Compound & Case & Theory & Remark & Result \\
\hline
SiO$_{2}$(101) surface in the α-cristobalite phase with a silanol number of 4.9 OH/nm² (single silanols) & etch step (*O)3Si(CH3) + HF(g) → (*O)2SiF(CH3) + *OH (HF breaking the Si-O back bond), 1.63 nm² supercell & HSE06-D3(BJ)//r2SCAN+rVV10 with a CCSD(T) cluster correction & not checked against measurements & E$_{ads}$ of the reactant (negative if bound) -0.57 eV; E(product) − E(separated reactants) 0.61 eV \\
clean silicon (001) 2×1 surface under an equibiaxial in-plane strain of −1.5% & reaction Si2H6(g) → SiH3* + SiH3* (dissociative adsorption; the two halves go to facing atoms of two dimer rows) at whichever two nearby dimer atoms give the lowest path (bare Si and bare Si), surface cell area 2.29 nm² & r2SCAN+rVV10 & not checked against measurements & reactant adsorption energy (negative if bound) -0.63 eV; energy of reaction from isolated reactants to product, at the best site identified -2.54 eV \\